Calculated properties

Task: estimate the r2SCAN+rVV10 result for the reaction Al(CH3)3(g) → Al(CH3)2* + CH3* (dissociative adsorption; Al(CH3)2 goes to the N rest atom and CH3 to the Ga adatom) at an adatom and the nearest rest atom (bare Ga and bare N) on clean GaN(000-1) surface with gallium adatoms in a (2×2) arrangement (in-plane supercell area 1.05 nm²).
Answer: d(Al–N) at the TS (bond formed) 1.93 Å, d(C–Ga) at the TS (bond formed) 2.38 Å, R(Al-C) in the transition-state geometry, bond broken 2.09 Å and minimum possible magnitude of the imaginary frequency at the saddle point 157 cm-1

Q: What does r2SCAN+rVV10 give for the reaction AlH3(NMe3) → AlH3* + NMe3 (AlH3(NMe3) = trihydrido(trimethylamine)aluminium) on amorphous Si<sub>3</sub>N<sub>4</sub> surface with 4.3 NH<sub>2</sub> nm⁻² and 4.3 NH nm⁻² (in-plane cell area 1.16 nm²) (remark: one patch of a glass that a learned potential made; the saddle may be that of another motion; the slab has a lower form)?
A: The d<sub>TS</sub>(Al–N) of the bond formed in the reaction is 2.01 Å, the Al–N separation at the saddle point for the bond that breaks is 3.23 Å, the lower bound on the saddle-point imaginary frequency is 44 cm-1 and the ΔE<sub>ZPE</sub> of the transition state with respect to the isolated reactants is 0.00 eV.